{"compound": "Hf2Ti4In3", "space_group": "C2/m", "method": "vdW-DF-cx", "remark": "doubtful: it includes the strain energy of another functional's geometry", "energy of formation [eV/atom]": -0.13}
{"compound": "La3Ni4InGa", "space_group": "Cm", "method": "PET-OMat-S (machine-learned potential)", "energy of formation [eV/atom]": -0.44}
{"compound": "Li2ReBr6", "space_group": "P-31m", "method": "DFT-PBEsol", "remark": "not the ground state; doubtful: it includes the strain energy of another functional's geometry", "energy of formation [eV/atom]": -1.02}
{"compound": "Hf2Rh2Au", "space_group": "P4/mbm", "method": "MACE-MPA-0 (machine-learned potential)", "energy of formation [eV/atom]": -0.78}
{"compound": "BaScZn2", "space_group": "P4/mmm", "method": "PET-OMAD-S (machine-learned potential)", "energy of formation [eV/atom]": -0.19}
{"compound": "BaCaPb", "space_group": "P4/nmm", "method": "SevenNet-0 (machine-learned potential)", "remark": "doubtful: it relaxed to a cell whose proportions differ from the given one's by over 8%", "energy of formation [eV/atom]": -0.62}
{"compound": "Sc5CO5", "space_group": "C2/m", "method": "AM05", "remark": "doubtful: it includes the strain energy of another functional's geometry", "energy of formation [eV/atom]": -2.93}
{"compound": "ordered Hf0.5Zr0.25Ti0.25PdGe2", "space_group": "I4mm", "method": "SevenNet-0 (machine-learned potential)", "energy of formation [eV/atom]": -0.60}
{"compound": "BaScAu", "space_group": "P4/nmm", "method": "BEEF-vdW", "remark": "doubtful: it includes the strain energy of another functional's geometry", "energy of formation [eV/atom]": -0.47}
{"compound": "Ti2NbRh3", "space_group": "P4/mmm", "method": "DFT-PBEsol", "energy of formation [eV/atom]": -0.65}
{"compound": "NaTlO2", "space_group": "I41/amd", "method": "DFT (r2SCAN)", "energy of formation [eV/atom]": -1.20}
{"compound": "ordered CaMgSi0.5Ge0.5", "space_group": "Imma", "method": "MS0", "remark": "doubtful: it includes the strain energy of another functional's geometry", "energy of formation [eV/atom]": -0.47}